{"compound": "3C-GaP", "system": "phosphorus vacancy defect paired with a gallium vacancy defect, charge -3, spin 1/2, about Cs symmetry, nucleus: P with 4 Ga at 2.35 to 2.41 Å, 2.41 Å from the atom with the most spin", "method": "HSE06 hybrid DFT", "remark": "the isotropic part lacks core polarization", "isotropic hfcc a(³¹P) [MHz]": 150, "³¹P anisotropic hyperfine coupling constant b (A∥ = a + 2b) [MHz]": 14.5}